DFT results

r²SCAN+rVV10 predicts that monolayer ZrSe<sub>2</sub> stacked on monolayer WSSe has an E<sub>bind</sub> of 15.8 meV Å⁻², an interface spacing of 3.48 Å and an interlayer dipole step of 0.113 eV.

r²SCAN+rVV10 with HSE06 band edges gives Fm-3m PbSe(110) on P42/mnm GeO2(110), fit 2 a VBO (PbSe relative to GeO<sub>2</sub>) of 3.17 eV and a CBO (PbSe relative to GeO<sub>2</sub>) of -0.267 eV.

r²SCAN+rVV10 with HSE06 band edges predicts that the zircon-type ZrSiO<sub>4</sub>(100)/zircon-type HfSiO<sub>4</sub>(100) heterojunction has a VBO (ZrSiO<sub>4</sub> relative to HfSiO<sub>4</sub>) of -0.126 eV and a CBO (ZrSiO<sub>4</sub> relative to HfSiO<sub>4</sub>) of -0.926 eV.

r²SCAN+rVV10 with HSE06 band edges gives tetragonal La<sub>2</sub>Pd<sub>2</sub>O<sub>5</sub>(100) contacted by bcc Nb(110) (remark: this method failed a lab check: a barrier's change between two metals on one substrate) an E<sub>c</sub> − E<sub>F</sub> at the interface of 0.757 eV and an E<sub>F</sub> − E<sub>v</sub> at the interface of 2.10 eV.

r²SCAN+rVV10 with HSE06 band edges gives cubic SiGe(110) contacted by tetragonal YB<sub>4</sub>(100) (remark: this method failed a lab check: a barrier's change between two metals on one substrate) an E<sub>c</sub> − E<sub>F</sub> at the interface of 0.747 eV and an E<sub>F</sub> − E<sub>v</sub> at the interface of 0.261 eV.

r²SCAN+rVV10 gives a trigonal HfS<sub>2</sub>(0001)/cubic PbSe(100) stack a W<sub>sep</sub> of 0.355 J/m², a smallest cross-interface atomic separation of 3.45 Å and a dipole potential step across the interface of 0.579 eV.

r²SCAN+rVV10 predicts that a rhombohedral SrSn<sub>2</sub>As<sub>2</sub>(0001)/WC-type ZrTe(10-11) stack has a smallest cross-interface atomic separation of 2.92 Å.

a dielectric-dependent hybrid + spin-orbit coupling predicts that a CaTiO<sub>3</sub>/CaHf<sub>x</sub>Ti<sub>1−x</sub>O<sub>3</sub> (x = 0.5) heterostructure (substrate: LaGaO<sub>3</sub>(001)) (remark: this method failed a lab check: barrier for electrons) has a CBO (CaHf<sub>0.5</sub>Ti<sub>0.5</sub>O<sub>3</sub> relative to CaTiO<sub>3</sub>) of 0.740 eV.

r²SCAN+rVV10 with HSE06 band edges predicts that the InSe(0001) [P-6m2]/cubic GaAs(111)A heterojunction, lattice match 2 has a VBO (InSe relative to GaAs) of -1.23 eV and a CBO (InSe relative to GaAs) of -1.43 eV.

r²SCAN+rVV10 predicts that an orthorhombic Ag<sub>3</sub>Sn(021)/hexagonal YB<sub>2</sub>(10-11) stack has a W<sub>sep</sub> of 2.18 J/m², a smallest cross-interface atomic separation of 2.29 Å and a contact potential difference V<sub>CPD</sub> of 1.09 eV.

r²SCAN+rVV10 predicts that a rutile RuO<sub>2</sub>(100)/tetragonal Hf<sub>2</sub>Si(001) stack, lattice match 2 has a W<sub>sep</sub> of 6.19 J/m², a smallest cross-interface atomic separation of 1.97 Å and a contact potential difference V<sub>CPD</sub> of 1.45 eV.

r²SCAN+rVV10 predicts that a rhombohedral MgB<sub>9</sub>N(01-15)/tetragonal CuGaSe<sub>2</sub>(103) stack has a W<sub>sep</sub> of 2.41 J/m², a smallest cross-interface atomic separation of 2.04 Å and a dipole potential step across the interface of -0.162 eV.